Simulation summary

According to LDA, the MgZrN2(110) surface (I41/amd) (4.7-Å-thick slab) has an ionization energy of 3.99 eV. According to PBEsol, the Sn2Ge3Se4Te(010) surface (Cm) (6.1-Å-thick slab) has an ionization energy of 4.57 eV. According to HSE06, the (11-20) surface of LiCeCu2P2 (P-3m1) (4.0 Å film) has an ionization energy of 3.58 eV. According to r2SCAN+rVV10, the Ti2Fe3Sb2(11-20) surface (R3m) (10.4-Å-thick slab) has an ionization energy of 4.23 eV. At the HSE06 level, the YScN2(110) surface (I41/amd) (9.9-Å-thick slab) shows an ionization energy of 3.62 eV. At the HSE12 level, the SnTaO3(100) surface (C2) (5.2-Å-thick slab) shows an ionization energy of 5.98 eV. According to PBEsol, the BaZnSe2(101) surface (P42/m) (8.5-Å-thick slab) has an ionization energy of 5.38 eV. According to HSE06+D3(BJ), a sheet of Ti2Sn3S4Se6 (Cm) (2 layers) (remark: doubtful) has an ionization energy of 6.34 eV. At the PBEsol level, the ScSeS(100) surface (P-1) (7.4-Å-thick slab) shows an ionization energy of 4.51 eV. At the r2SCAN level, a sheet of Ga2TeS shows an ionization energy of 5.74 eV. According to LDA, the Y2ScN3(11-20) surface (P-3m1) (10.0-Å-thick slab) has an ionization energy of 3.36 eV. According to rev-vdW-DF2, a sheet of Hf3TiS4Se4 (Cm) (2 monolayers) has an ionization energy of 5.81 eV. At the LDA level, the AgCd2GaSe4(100) surface (I-42m) (15.0-Å-thick slab) shows an ionization energy of 5.86 eV. According to rev-vdW-DF2, a sheet of InSeF (C2/m) (2 layers) has an ionization energy of 6.32 eV. According to r2SCAN, the BaZnOS(100) surface (Pca21) (12.5-Å-thick slab) has an ionization energy of 4.39 eV. According to r2SCAN, the LaZnPS(11-20) surface (R-3m) (10.8-Å-thick slab) has an ionization energy of 4.30 eV. At the PBEsol+D3(BJ) level, the Mg2Zn3S4Se(100) surface (I-4m2) (3.9-Å-thick slab) shows an ionization energy of 6.08 eV. According to LDA, a sheet of SbGaTe3 (P21/m) (2 monolayers) has an ionization energy of 4.94 eV. According to r2SCAN, the BaMg2Bi2(101) surface (I4/mmm) (8.8-Å-thick slab) has an ionization energy of 4.41 eV. According to optB88-vdW, the (010) surface of Sn3Si6C (Imm2) (3.9 Å film) has an ionization energy of 4.84 eV. At the r2SCAN+rVV10 level, the K3VO4(100) surface (I-42m) (8.3-Å-thick slab) shows an ionization energy of 5.25 eV. At the MS1 level, the LuCuO2(11-20) surface (R-3m) (6.8-Å-thick slab) shows an ionization energy of 4.24 eV. At the LDA level, the RbBaBr3(100) surface (Pmmn) (9.8-Å-thick slab) shows an ionization energy of 6.20 eV. According to SOGGA, the MnZnF4(010) surface (P21/c) (9.6-Å-thick slab) (remark: not the ground state) has an ionization energy of 5.75 eV. According to rev-vdW-DF2, a sheet of BiIn2SbTe6 (Pm) (2 monolayers) (remark: doubtful) has an ionization energy of 4.92 eV. At the LDA level, the CaLaPTe(11-20) surface (R3m) (6.5-Å-thick slab) shows an ionization energy of 3.89 eV. According to rVV10, a sheet of VMoNbS6 (Cm) (layer number N = 1) has an ionization energy of 5.99 eV. At the HSE06+D3 level, a sheet of Ga4TeS3 (Cm) (1 layer) (remark: doubtful) shows an ionization energy of 5.72 eV. According to HSE06, the (010) surface of MgCu2SiSe3Te (Cm) (16.3 Å film) has an ionization energy of 6.09 eV. At the HSE06 level, the β-UCdO4(010) surface (10.6-Å-thick slab) shows an ionization energy of 7.72 eV. At the HSE06 level, the (100) surface of NaAg2AsO4 (I-42m) (4.9 Å film) shows an ionization energy of 5.80 eV. At the PBEsol level, the (110) surface of Pb3ZnSTe3 (Amm2) (10.3 Å film) shows an ionization energy of 4.74 eV.